| Compound | Space group | System | Method | Magnetic moment on the Cd atom [μ_B] |
|---|---|---|---|---|
| Ni | Fm-3m | solute Cd on the (111) surface, unreconstructed, with the A step (close-packed, with a square microfacet), on the vicinal (557) surface with terraces 12.0 Å wide, one Cd per 7.3 Å of step, with Cd as an adatom on the terrace, in an hcp hollow | DFT (PBEsol) | 0.0 |